Simulation summary

Calculations on CoRhPd (space group Cmcm, no. 63) with DFT (r2SCAN) yield an unscreened plasma energy of the conduction electrons of 5.49 eV, a lowest principal unscreened plasma frequency of 4.70 eV, an energy of the lowest plasmon mode of 8.16 eV, a negative of the ratio of the real to the imaginary part of the permittivity at 633 nm of 0.40, a total solar absorptance of an opaque surface of 30 % and a visible transmittance T_vis at a film thickness of 10 nm of 13 %.